amorphous HfO$_2$ surface with an OH density of 6.7 nm⁻², reaction [C6H5O3P]H* + Hf(NMe2)4 → [C6H5O3P]Hf(NMe2)3* + HNMe2 (Hf(NMe2)4 = tetrakis(dimethylamido)hafnium) at a full inhibitor layer of phenylphosphonic acid (bound by PhPO3H2 + OH* → PC6H5O3* + H* + H2O; 3.3 per nm²), lateral cell area: 1.19 nm² / r²SCAN+rVV10 (remark: one patch of a glass that a learned potential made) / reacting H···N separation at the transition state 1.46 angstrom / reacting Hf···O separation at the transition state 4.04 angstrom / reacting O···H separation at the transition state 1.11 angstrom / reacting Hf···N separation at the transition state 2.14 angstrom